Within Tersoff (force field), the neutral vacancy (V$_\text{Ge}$) (site 1 of 2) in R8 germanium (32-atom simulation cell, with respect to the elemental phases) (remark: doubtful: it relaxed to a cell whose proportions differ from the given one's by over 8%) is found to have a formation energy of 2.21 eV.
The (001) surface of orthorhombic NaTaO3 in Pnma (5.5 Å film) was studied in DFT (PBE), where its nearest-neighbor distance averaged over all atoms equals 1.978 Å, its slab thickness d between the centres of the outermost atoms equals 4.722 Å and its shortest interatomic distance equals 1.819 Å.
A two-dimensional (2D) nanosheet of WMoTe$_4$ in Pmmn (1 ML) was studied in DFT (PBE), where its ionization potential equals 4.08 eV.
Within r2SCAN+D3(BJ), Al$_2$PSb(11-20) surface in P3m1 (film 8.2 angstroms in thickness) is found to have an ionization potential of 5.33 eV.